{"compound": "BaMg4O5", "space_group": "C2/m", "method": "LDA", "enthalpy of formation [eV atom⁻¹]": -2.83}